First-principles data

rhombohedral SrMgO2 [R-3m] by LDA -> formation energy -2.93 eV/atom
trigonal LuInGa2O6 [P-3m1] by revPBE (remark: doubtful: it includes the strain energy of another functional's geometry) -> formation energy -1.97 eV/atom
ZrTa2NbN4 [P3m1] by rev-vdW-DF2 (remark: doubtful: it includes the strain energy of another functional's geometry) -> formation energy -1.00 eV/atom
La4NiCo2O10 [I4/mmm] by PBE+U -> formation energy -2.76 eV/atom
tetragonal SrAl2SnO6 [I-42m] by PBEsol -> formation energy -2.52 eV/atom
orthorhombic Hf3NbO8 [Amm2] by revTPSS (remark: doubtful: it includes the strain energy of another functional's geometry) -> formation energy -3.21 eV/atom
monoclinic SnMo3Te8 [Pm] by vdW-DF-cx (remark: doubtful: it includes the strain energy of another functional's geometry) -> formation energy -0.11 eV/atom
orthorhombic TiMo2TaTe8 [Pmm2] by rev-vdW-DF2 -> formation energy -0.34 eV/atom
hexagonal Re3Sb2S3 [P-62m] by PET-OMAD-S (machine-learned potential) -> formation energy 0.25 eV/atom
HfSn2O6 [P-3m1] by LDA (remark: doubtful: it includes the strain energy of another functional's geometry) -> formation energy -2.52 eV/atom
tetragonal In2TaNb3Ge4Sb2 [I4mm] by SevenNet-l3i5 (machine-learned potential) -> formation energy -0.16 eV/atom
SrPbSn2O6 [P4/mmm] by PBE -> formation energy -1.73 eV/atom
V13Fe8Al9 [R3m] by PBE -> formation energy -0.25 eV/atom
LiInSn2O6 [Pmm2] by MACE-MPA-0 (machine-learned potential) -> formation energy -1.64 eV/atom
Ni3Ag3Sn2 [Pmm2] by r2SCAN (remark: doubtful: it includes the strain energy of another functional's geometry) -> formation energy 0.11 eV/atom
Pt2CoNiSi4 [Pm] by r2SCAN (remark: doubtful: it includes the strain energy of another functional's geometry) -> formation energy -0.59 eV/atom
rhombohedral germanium carbide (GeC) [R-3m] by revPBE (remark: doubtful: it includes the strain energy of another functional's geometry) -> formation energy 0.58 eV/atom
wurtzite MgSe [P63mc] by PBE+D4 (remark: doubtful: it includes the strain energy of another functional's geometry) -> formation energy -1.27 eV/atom; vs expt.: MgSe (phase not stated): formation enthalpy = -65.2 kcal/mol (298 K)
monoclinic Hf3GeO8 [Cm] by PBE (remark: doubtful: it includes the strain energy of another functional's geometry) -> formation energy -3.04 eV/atom
cubic CsSnI3 [Pm-3m] by PBE (remark: doubtful: it includes the strain energy of another functional's geometry) -> formation energy -1.05 eV/atom
tetragonal Mn3SnN [P-4m2] by r2SCAN (remark: doubtful: it includes the strain energy of another functional's geometry) -> formation energy -0.23 eV/atom
orthorhombic WMo5C6 [Amm2] by PBEsol -> formation energy -0.23 eV/atom
monoclinic TiSi3O8 [C2/m] by PBE -> formation energy -2.59 eV/atom
rock-salt CdS [Fm-3m] by PBE -> formation energy -0.52 eV/atom; vs expt.: CdS (hexagonal, P63mc): formation enthalpy = -161.9 kJ/mol
monoclinic HfSnP2Br2 [Pm] by MACE-MPA-0 (machine-learned potential) (remark: doubtful: it includes the strain energy of another functional's geometry) -> formation energy -0.57 eV/atom
monoclinic In2AlGaS6 [Cm] by PBE -> formation energy -0.64 eV/atom
trigonal Mo3ReS5Se3 [P3m1] by optB88-vdW (remark: doubtful: it includes the strain energy of another functional's geometry) -> formation energy -0.77 eV/atom
rhombohedral silver gallium telluride (AgGaTe2) [R3m] by MACE-MPA-0 (machine-learned potential) -> formation energy -0.24 eV/atom; vs expt.: AgGaTe2 (I-42d): formation enthalpy = -140.2 kJ/mol
SrCa3O4 [C2/m] by PBEsol -> formation energy -2.99 eV/atom
trigonal W2MoO9 [P-3m1] by revPBE (remark: doubtful: it includes the strain energy of another functional's geometry) -> formation energy -1.90 eV/atom
hexagonal TiIn2Bi2As [P-6m2] by MACE-MPA-0 (machine-learned potential) (remark: not the ground state; doubtful: it includes the strain energy of another functional's geometry) -> formation energy 0.15 eV/atom
cubic WCu [Pm-3m] by PBE -> formation energy 0.62 eV/atom